DFT results

amorphous SiO2 with 4.1 OH/nm², tricarbonyl(cycloheptatriene)molybdenum adsorbed on a full inhibitor layer of acetic acid (bound by AcOH + OH* → C2H3O2* + H2O; 3.4 per nm²), less one molecule per cell,, supercell area of 1.45 nm²
functional: transition-state theory on rev-vdW-DF2//r2SCAN+rVV10
remark: not checked against measurements; one patch of a glass that a learned potential made; the slab has a lower form; with estimated vibrations
Arrhenius E_des for intact molecular desorption at 250 °C: 0.58 eV
base-10 logarithm of the rate constant for desorption of the intact molecule in s⁻¹ at 150 °C: 11.0
base-10 logarithm of the rate constant for desorption of the intact molecule in s⁻¹ at 250 °C: 12.4